Simulation summary

Within DFT-r2SCAN, an O atom (bonded to 1 In and 2 Ga; 1.77 Å from the defect) at interstitial H (charge +1; as a hydroxyl; nearest metals Zn at 2.3 Å, Ga at 2.4 Å, In at 2.5 Å, In at 2.8 Å and Zn at 3.0 Å) in InGaZnO4 quenched into the amorphous state at 3 K ps⁻¹ (remark: not checked against measurements; a learned potential made the glass; includes a lasting rearrangement of the glass; without the cell's charged background, about 0.2 eV higher per unit of positive charge; with the core hole its sign may differ) is found to have a ΔE_B(O 1s, initial state) with respect to the pristine-film O average of 0.23 eV and an O 1s binding energy shift in the initial-state approximation, relative to the same atom without the defect of 0.22 eV.